- cesium iridium oxide Cs$_4$IrO$_4$ (C2/m), (010) facet, t$_{film}$ = 10.0 Å: DFT-HSE06 (remark: doubtful) maximum local spin moment 1.720 μ_B
- barium strontium tin oxide Ba$_2$SrSnO (P4/mmm): MS-B86bl mean atomic volume 31.7 Å^3/atom
- Co$_4$Pt$_4$Ni intermetallic (I4/mmm): PET-OMat-S (machine-learned potential) min. optical phonon freq. at Γ (imag. as negative) 69.58 cm^-1
- Ca2SCl2 (P-3m1): r2SCAN+D3(BJ) (remark: doubtful) reciprocal of the direction-averaged inverse hole effective mass 1.026 mₑ
- LaYGa2Al2 (P-3m1), (11-20) surface, 8.6 Å film: rMS-RPBEl (remark: doubtful: it includes the strain energy of another functional's geometry) specific surface energy 1.20 J/m²
- uranium vanadium carbide UVC$_2$ (Pnma), (100) facet, t$_{film}$ = 5.5 Å: PBEsol+SOC electronic DOS in a window of about ±0.2 eV centered on the Fermi energy 1.359 states/eV per atom, largest orbital moment magnitude on any atom 0.771 μ_B
- Pb$_4$SnSSe$_4$ (11$\bar{2}$0) surface (R3m), t$_{film}$ = 6.4 Å: DFT-HSE06 VBM depth below vacuum 4.74 eV
- barium cobalt nickel phosphide BaCoNiP$_2$ (I$\bar{4}$m2), (100) facet, t$_{film}$ = 3.8 Å: DFT-r2SCAN average distance from each atom to its closest neighbor 2.292 Å, slab thickness between the outermost nuclei 3.481 Å, shortest interatomic distance d$_{min}$ 2.087 Å
- SrPtTeO$_6$ (11$\bar{2}$0) surface (P312), t$_{film}$ = 7.9 Å: DFT (LDA) E$_{vac}$ − E$_{CBM}$ 5.61 eV
- Zr8Ni2AlGa (P422): DFT-r2SCAN electronic DOS in a window of about ±0.4 eV centered on the Fermi energy 1.198 states/eV per atom, energy of mixing ΔE$_{mix}$ (reference states: Zr$_4$NiAl and Zr$_4$NiGa, both in space group P4/mcc) -1.177 meV atom⁻¹
- zirconium titanium vanadium nitride ZrTi$_2$VN$_4$ (R$\bar{3}$m): DFT-r2SCAN lattice constant a 3.035 Å, c-axis length 29.75 Å
- hcp titanium, substitutional Zn, substituted fraction x = 1/36: DFT-HSE06 substitutional energy -0.15 eV